Compound & Symmetry & Case & measured & Theory & Result \\
\hline
δ-tungsten monocarbide & - & - & a = 2.906, c = 2.837 Å (simple hexagonal, 298 K), density 15.8 g/cm³ (hexagonal, X-ray density) & DFT (r2SCAN) & lattice constant a 2.917 Å; unit-cell edge length c 2.840 Å; crystallographic density D_x 15.54 g/cc; avg. NN distance r_NN 2.203 Å; closest interatomic contact involving tungsten 2.203 Å \\
Ge4SnSTe4 & R-3m & under 0.5 GPa pressure & - & DFT (r2SCAN) & lattice constant a 4.184 Å; unit-cell edge length c 51.22 Å; crystallographic density D_x 6.106 g/cc; avg. NN distance r_NN 2.927 Å; shortest center-to-vertex distance in the Te coordination polyhedron 2.967 Å; maximum distance from Te to its first-shell neighbors 3.123 Å \\
ZrNbSe4 & P2/m & uniaxial strain ∥ [001]: +3% & - & r2SCAN+rVV10 & lattice constant a 6.174 Å; b lattice parameter 3.606 Å; unit-cell edge length c 6.499 Å; crystallographic density D_x 5.739 g/cc; avg. NN distance r_NN 2.636 Å; shortest center-to-vertex distance in the Zr coordination polyhedron 2.681 Å \\
Ca4Mg4Si3Ge & I4mm & - & - & hybrid DFT (HSE06) & lattice constant a 6.203 Å; unit-cell edge length c 14.63 Å; crystallographic density D_x 2.446 g/cc; avg. NN distance r_NN 2.876 Å; shortest center-to-vertex distance in the Mg coordination polyhedron 2.761 Å; maximum distance from Mg to its first-shell neighbors 3.350 Å \\